Calculated properties

Mg2PtAu (P4/mmm)
functional: r2SCAN
permittivity at 633 nm (ε1): -18
permittivity at 633 nm (ε2): 16

CaPdGa2Si (Cmcm)
functional: r2SCAN
permittivity at 633 nm (ε1): -1.1
permittivity at 633 nm (ε2): 19

Ru4AuAl5 (P4/mmm)
functional: r2SCAN
permittivity at 633 nm (ε1): 1.7
permittivity at 633 nm (ε2): 9.3

Ba2PtBi6 (P-3m1)
functional: r2SCAN+rVV10
permittivity at 633 nm (ε1): -8.7
permittivity at 633 nm (ε2): 21

Y3Au4Si2 (C2/m)
functional: r2SCAN
permittivity at 633 nm (ε1): -5.2
permittivity at 633 nm (ε2): 15

ScPtAl4 (Cmcm)
functional: r2SCAN
permittivity at 633 nm (ε1): -1.2
permittivity at 633 nm (ε2): 27

Ca5Bi (Cmmm)
functional: r2SCAN
permittivity at 633 nm (ε1): -2.6
permittivity at 633 nm (ε2): 11

AuGa2Se4 (P-42m)
functional: r2SCAN+rVV10
permittivity at 633 nm (ε1): 5.5
permittivity at 633 nm (ε2): 2.8